Computed values

Within PET-MAD-S 1.6 (machine-learned potential), intermetallic Mg5Ag6In in Immm, orthorhombic (remark: without LO-TO splitting) is found to have an ω_max(Γ) of 245 1/cm.

intermetallic FeIn4 in Im-3m, cubic (120° spin-spiral state) was studied in DFT-PBEsol (remark: doubtful), where its net magnetization equals 0.0 μB/atom.

Within DFT (r2SCAN), Ru2PtNiBa2Ge4 in P-4m2, tetragonal (+2.25% biaxial strain parallel to (001), zero out-of-plane strain) (remark: doubtful) is found to have a strain energy per atom of 12.80 meV per atom.

SnMgSi2O6 in R-3, rhombohedral was studied in rev-vdW-DF2, where its heat of formation equals -2.5 eV/atom.

Fe3CoPdIr in P3m1 was studied in DFT-PBEsol, where its DOS within ~0.2 eV of EF equals 1.113 states/eV per atom, its near-EF spin polarization equals -0.56 %, its maximum spin magnetic moment on a single atom equals 2.669 Bohr magnetons, its orbital magnetic moment of the most magnetic element equals 0.099 Bohr magnetons, its isotropic shear modulus μ (Hill approximation) equals 33.99 GPa and its Hill Young's modulus EH equals 96.46 GPa.

Within LAK, Ti2NbN3 in Immm is found to have a DOS within ~0.2 eV of EF of 0.415 states/eV per atom.

LaTeO in Cmce, orthorhombic was studied in TASK (remark: doubtful: so small a gap may close between the k-points), where its E_onset (α = 10 μm⁻¹) equals 1.370 eV, its reflectivity at 589 nm equals 30.79 %, its 589 nm refractive index equals 2.756, its extinction coefficient κ (λ = 589 nm) equals 1.350, its 193 nm refractive index equals 2.197 and its extinction coefficient κ (λ = 193 nm) equals 1.184.

Within hybrid DFT (HSE06), TaHf2Si2Ge in Cmmm, orthorhombic is found to have a DOS within ~0.2 eV of EF of 0.385 states/eV per atom.

Within DFT-PBEsol, barium platinum nickel sulfide (Ba2PtNiS6) in Fm-3m, cubic is found to have a heat of formation of -0.8 eV/atom.

Within DFT-PBEsol, manganese aluminum gallium germanide (Mn2AlGaGe2) in Imma, orthorhombic (spin polarization neglected) is found to have a DOS within ~0.4 eV of EF of 0.991 states/eV per atom and a total energy relative to the ferromagnetically initialized calculation of 179.5 meV per Mn atom.

Within DFT-PBEsol, calcium lead telluride (CaPb2Te3) in P-3m1, trigonal is found to have a K0 of 44 GPa.

Within DFT (LDA), ruthenium tungsten molybdenum oxide (RuWMoO8) in Cm, monoclinic is found to have a DOS within ~0.4 eV of EF of 0.251 states/eV per atom.

Within DFT-PBEsol, 2H-LiTaSe2 in P63/mmc is found to have a frequency of the lowest Γ-point optical mode (negative values denote imaginary frequencies) of 39.64 1/cm, an orientationally averaged electronic relative permittivity εr,∞ of 12.67 and a static refractive index n(0) averaged over directions of 3.560.

Within DFT (r2SCAN), PbGeSi in P-3m1 (+2.4% biaxial strain in the (0001) plane) is found to have a perpendicular strain ε⊥ along the (0001) normal of -3.495 %.

Within RPA@r²SCAN, TiGeSe in P4/nmm, tetragonal (remark: doubtful: it includes the strain energy of another functional's geometry) is found to have a heat of formation of -0.8 eV/atom.

Within DFT (r2SCAN), cesium zinc bismuth bromide (CsZnBiBr6) in P-31c, trigonal is found to have a heat of formation of -1.3 eV/atom.

lapieite (NiCuSbS3) (-0.5% isotropic strain within the (001) plane) was studied in hybrid DFT (HSE06), where its theoretical direct gap Eg,dir equals 1.405 eV.

Within DFT (r2SCAN), potassium sodium phosphide (KNa2P) in R3m, rhombohedral is found to have a CBM effective mass of 0.14 mₑ.

Within DFT (LDA), γ-MoC in P-6m2, hexagonal is found to have a K0 of 393 GPa.

Within r²SCAN+D3(BJ), CH3N3O2Se in P-1 is found to have a heat of formation of 0.1 eV/atom.

Within r²SCAN+D3(BJ), tantalum molybdenum selenide (Ta3MoSe8) in Imm2, orthorhombic ([100] axis strained uniaxially by +1%) is found to have a lattice parameter along the a axis of 3.452 Å, a lattice parameter b of 25.80 Å, a lattice constant c of 5.908 Å, a density ρ of 8.021 g/cc, an average nearest-neighbor distance of 2.570 Å and a min. Mo–1NN distance of 2.550 Å.

Within MACE-MPA-0 (machine-learned potential), Ni2In-type FeMnGe in P6_3/mmc, hexagonal is found to have a heat of formation of -0.1 eV/atom.

Within EAM (force field), intermetallic AgCu3 in C2/m, monoclinic (+1.2% isotropic strain within the (001) plane) is found to have a strain energy per atom of 1.733 meV per atom and a mean biaxial stress (tension positive) of 1.674 GPa.

Zr2SnSSe5 in Cm (+0.8% biaxial strain in the (001) plane) was studied in BEEF-vdW, where its strain energy per atom equals 0.961 meV per atom and its mean biaxial stress (tension positive) equals 0.696 GPa.

intermetallic MoCo in Pm-3m, cubic was studied in EAM (force field) (remark: not the ground state), where its isotropic shear modulus μ (Hill approximation) equals 76.90 GPa, its Hill Young's modulus EH equals 202.8 GPa, its C11 equals 255.3 GPa, its C12 equals 151.2 GPa, its C44 equals 99.90 GPa and its isotropic Poisson ratio (VRH) equals 0.318.

Within hybrid DFT (HSE06), vanadium selenide (VSe) in P6_3/mmc, hexagonal (under uniaxial strain of +2.4% in the [1-100] direction, other dimensions fixed) (remark: not the ground state) is found to have a net magnetization of 1.5 μB/atom.

Within DFT-PBEsol, intermetallic TiVCo4 in F-43m, cubic is found to have a heat of formation of -0.2 eV/atom.

Within TPSSh, K2CsOCl in P4/mbm, tetragonal is found to have a theoretical energy band gap of 1.8 eV.

strontium hafnium zirconium oxide (Sr2Hf2ZrO8) in C2/m, monoclinic was studied in DFT-PBEsol, where its CBM effective mass equals 1.14 mₑ.

intermetallic Ta2CrRu in P4/mmm, tetragonal was studied in DFT-PBEsol, where its DOS within ~0.2 eV of EF equals 0.384 states/eV per atom, its average Fermi velocity equals 3.724 10⁵ m/s, its isotropic shear modulus μ (Hill approximation) equals 105.8 GPa, its Hill Young's modulus EH equals 279.8 GPa, its C11 equals 465.6 GPa and its C12 equals 163.6 GPa.

orthorhombic CdP2 was studied in GLLB-SC, where its directional harmonic mean hole mass ⟨1/mh*⟩⁻¹ equals 0.591 mₑ.

intermetallic Ta4AlSn in I422, tetragonal was studied in DFT-PBEsol, where its DOS within ~0.2 eV of EF equals 0.718 states/eV per atom.